Calculated properties

the gas-phase reaction Ti(OiPr)4 + H2O → Ti(OH)(OiPr)3 + iPrOH was studied in transition-state theory on ωB97M(2)//PBE0-D3(BJ) (remark: not checked against measurements; the saddle lies below the separated products; the barrier from the reactants' complex may be much higher), where its base-10 logarithm of the per-molecule reaction rate in s⁻¹ at 200 °C and p(co-reactant) = 100 Pa equals 0.5, its base-10 logarithm of the per-molecule reaction rate in s⁻¹ at 300 °C and p(co-reactant) = 100 Pa equals 0.8 and its base-10 logarithm of the per-molecule reaction rate in s⁻¹ at 400 °C and p(co-reactant) = 100 Pa equals 1.1.
the gas-phase reaction Ru(EtCp)Et(CO)2 + H2 → Ru(EtCp)H(CO)2 + C2H6 was studied in transition-state theory on PBE0-D3(BJ) (remark: not checked against measurements; oxidative addition wasn't searched), where its base-10 logarithm of the per-molecule reaction rate in s⁻¹ at 200 °C and p(co-reactant) = 100 Pa equals -15.6, its base-10 logarithm of the per-molecule reaction rate in s⁻¹ at 300 °C and p(co-reactant) = 100 Pa equals -12.1 and its base-10 logarithm of the per-molecule reaction rate in s⁻¹ at 400 °C and p(co-reactant) = 100 Pa equals -9.7.